First-principles data

PW6B95-D3(BJ)//ωB97X-D3(BJ) gives the gas-phase silylation Sc(Me-amd)Cp2 + Si2H6 → Sc(SiH3)Cp2 + SiH3N(C(CH3)(NCH3))(CH3) (Me-amd: N,N'-dimethylacetamidinate) (remark: not checked against measurements) a reaction enthalpy at 298 K of 128.3 kJ/mol.
HSE06 on r2SCAN geometries predicts that an O atom (bonded to 1 In, 1 Ga and 1 Zn; 3.33 Å from the defect) at an O vacancy holding one H (charge -1; as H on metal; the missing O was bonded to 1 In, 1 Ga and 2 Zn; nearest metals In at 1.7 Å, Zn at 2.1 Å, Zn at 2.2 Å, Ga at 2.6 Å and Ga at 3.5 Å) in a-InGaZnO (In:Ga:Zn = 1:1:2) (remark: such values missed their lab check; a learned potential made the glass; metals trap two of the electrons, and in HSE06 such forms are almost never as stable as charge +1) has a quadrupole coupling C_Q of ¹⁷O of -3.47 MHz.
optB86b-vdW on r2SCAN geometries predicts that Cu solute in NbSi2 (space group P6_222) (rich limits set by the pure elements or spontaneous vacancies, ignoring other compounds) (remark: not checked against measurements) has an equilibrium activation energy of diffusion as an interstitial, from its most stable site (Nb-rich) of 3.28 eV and an equilibrium activation energy of diffusion as an interstitial, from its most stable site (Si-rich) of 2.48 eV.
ωB97M-V//PBE0-D3(BJ) predicts that the gas-phase reaction MoBr4 + NH3 → MoBr3(NH2) + HBr (remark: not checked against measurements) has a Gibbs energy of reaction at 700 K and 1 bar of 32 kJ/mol.